DFT results

| formula | system | method | remark | result |
|---|---|---|---|---|
| amorphous phase of In-Ga-Zn-O with 4:2:3 cation stoichiometry | In atom (bonded to 5 O; 2.78 Å from the defect) at an O vacancy with one H 2.7 Å away (charge -1; as H on metal; the missing O was bonded to 1 In, 1 Ga and 1 Zn; the metals nearest to the vacant site are Zn at 1.8 Å, In at 1.8 Å, In at 2.8 Å, In at 2.9 Å and Ga at 3.1 Å) | r2SCAN | such values missed their lab check, which had only other elements; a learned potential made the glass; metals trap two of the electrons, and in HSE06 such forms are almost never as stable as charge +1 | C_Q (e²qQ/h) of ¹¹⁵In 352 MHz; electric field gradient asymmetry parameter 0.27 |
| amorphous In-Ga-Zn oxide (In:Ga:Zn = 2:3:1) | In atom (bonded to 6 O; 3.65 Å from the defect) at interstitial H (charge -1; as a hydroxyl; nearest metals Ga at 2.3 Å, Ga at 2.3 Å, Ga at 2.7 Å, In at 2.8 Å and In at 2.9 Å) | LAK on r2SCAN geometries | such values missed their lab check, which had only other elements; a learned potential made the glass; metals trap two of the electrons, and in HSE06 such forms are almost never as stable as charge +1 | C_Q (e²qQ/h) of ¹¹⁵In 190 MHz |
| amorphous In-Zn oxide (In:Zn = 2:1) | In atom (bonded to 5 O; to 6 O without the defect; 2.10 Å from the defect) at an O vacancy (charge +2; the missing O was bonded to 3 In; nearest metals In at 2.1 Å, In at 2.5 Å, In at 2.8 Å, Zn at 3.0 Å and Zn at 3.3 Å) | r2SCAN | such values missed their lab check, which had only other elements; a learned potential made the glass; includes a lasting rearrangement of the glass | C_Q (e²qQ/h) of ¹¹⁵In -214 MHz; electric field gradient asymmetry parameter 0.42 |
| indium gallium oxide (amorphous, 1 In per 5 Ga) | In atom (bonded to 5 O; 3.84 Å from the defect) at an O vacancy (charge +2; the missing O was bonded to 3 Ga; nearest metals Ga at 1.7 Å, Ga at 2.1 Å, Ga at 2.2 Å, Ga at 2.5 Å and Ga at 3.3 Å) | LAK on r2SCAN geometries | such values missed their lab check, which had only other elements; a learned potential made the glass | C_Q (e²qQ/h) of ¹¹⁵In -262 MHz |
| amorphous phase of In-Ga-Zn-O with 2:1:3 cation stoichiometry | In atom (bonded to 6 O; 3.37 Å from the defect) at interstitial H (charge -1; as H on metal; nearest metals Zn at 1.6 Å, In at 1.9 Å, Zn at 2.4 Å, Zn at 2.5 Å and Ga at 2.9 Å) | HSE06 on r2SCAN geometries | such values missed their lab check, which had only other elements; a learned potential made the glass; usually not the lowest form at this charge; the sign means little, as η is near 1 | C_Q (e²qQ/h) of ¹¹⁵In 178 MHz |
| indium zinc oxide (amorphous, 1 In per 5 Zn) | In atom (bonded to 5 O; 2.44 Å from the defect) at an O vacancy (charge +2; the missing O was bonded to 2 In and 2 Zn; nearest metals Zn at 2.0 Å, In at 2.4 Å, Zn at 2.6 Å, In at 2.9 Å and Zn at 3.3 Å) | HSE06 on r2SCAN geometries | such values missed their lab check, which had only other elements; a learned potential made the glass; the sign means little, as η is near 1 | C_Q (e²qQ/h) of ¹¹⁵In -296 MHz |
| amorphous phase of In-Ga-Zn-O with 3:2:1 cation stoichiometry | In atom (with a share of the trapped electrons; neighbours O at 2.14, 2.15, 2.18, 2.24 and 2.39 Å; nearest metal In at 3.11 Å; 1.97 Å from the defect) at an O vacancy with one H 2.8 Å away (charge -1; as H on metal; the missing O was bonded to 4 In; the metals nearest to the vacant site are In at 1.7 Å, In at 2.0 Å, In at 2.2 Å, In at 2.4 Å and Ga at 3.4 Å) | r2SCAN | such values missed their lab check, which had only other elements; a learned potential made the glass; it may ionize in a larger cell; metals trap two of the electrons, and in HSE06 such forms are almost never as stable as charge +1; the sign means little, as η is near 1 | C_Q (e²qQ/h) of ¹¹⁵In -175 MHz; electric field gradient asymmetry parameter 0.91 |
| amorphous In-Ga-Zn oxide (In:Ga:Zn = 5:1:3) | In atom (with a share of the trapped electrons; neighbours O at 2.14, 2.26, 2.28, 2.34 and 2.39 Å; nearest metal In at 2.86 Å; 2.01 Å from the defect) at an O vacancy holding one H (charge -1; as H on metal; the missing O was bonded to 3 In and 1 Zn; nearest metals In at 2.0 Å, In at 2.0 Å, Zn at 2.3 Å, In at 2.5 Å and In at 3.7 Å) | r2SCAN | such values missed their lab check, which had only other elements; a learned potential made the glass; it may ionize in a larger cell; metals trap two of the electrons, and in HSE06 such forms are almost never as stable as charge +1 | C_Q (e²qQ/h) of ¹¹⁵In -237 MHz; electric field gradient asymmetry parameter 0.35 |
| amorphous In2O3 | In atom (bonded to 4 O; to 5 O without the defect; 2.43 Å from the defect) at an O vacancy (charge +2; the missing O was bonded to 3 In; nearest metals In at 2.3 Å, In at 2.4 Å, In at 3.3 Å, In at 3.4 Å and In at 4.0 Å) | r2SCAN | such values missed their lab check, which had only other elements; a learned potential made the glass; includes a lasting rearrangement of the glass | C_Q (e²qQ/h) of ¹¹⁵In 129 MHz; electric field gradient asymmetry parameter 0.24 |
| amorphous phase of In-Ga-Zn-O with 5:1:6 cation stoichiometry | In atom (bonded to 5 O at 2.09 to 2.27 Å), quenched, defect-free, sample ID 7 | r2SCAN | such values missed their lab check, which had only other elements; a learned potential made the glass | C_Q (e²qQ/h) of ¹¹⁵In -172 MHz; electric field gradient asymmetry parameter 0.80 |
| indium zinc oxide (amorphous, 5 In per 1 Zn) | In atom (bonded to 6 O; 3.75 Å from the defect) at an O vacancy holding one H (charge -1; as H on metal; the missing O was bonded to 3 In; nearest metals In at 1.7 Å, In at 1.9 Å, In at 2.3 Å, Zn at 3.0 Å and In at 3.8 Å) | HSE06 on r2SCAN geometries | such values missed their lab check, which had only other elements; a learned potential made the glass; it may ionize in a larger cell; metals trap two of the electrons, and in HSE06 such forms are almost never as stable as charge +1 | C_Q (e²qQ/h) of ¹¹⁵In 213 MHz |
| indium gallium oxide (amorphous, 2 In per 1 Ga) | In atom (neighbours O at 2.09, 2.17, 2.18, 2.22 and 2.23 Å; H at 1.94 Å; nearest metal Ga at 3.09 Å; 1.94 Å from the defect) at an O vacancy holding two H (charge +2; as one H on metal and a hydroxyl; the missing O was bonded to 4 In; nearest metals In at 2.1 Å, In at 2.2 Å, In at 2.5 Å, In at 2.6 Å and Ga at 3.6 Å) | r2SCAN | such values missed their lab check, which had only other elements; a learned potential made the glass | C_Q (e²qQ/h) of ¹¹⁵In 81 MHz; electric field gradient asymmetry parameter 0.67 |